crystal  system  functional  Hf–Ge distance for the bond formed in the reaction, in the product [Å]  N–Ge distance for the bond formed in the reaction, in the product [Å]
clean Ge(100)-p(2×2) with buckled dimers  reaction Hf(NMe2)4 → Hf(NMe2)3* + NMe2* (dissociative adsorption), 1.28 nm² slab cell  r2SCAN+rVV10  2.69  1.88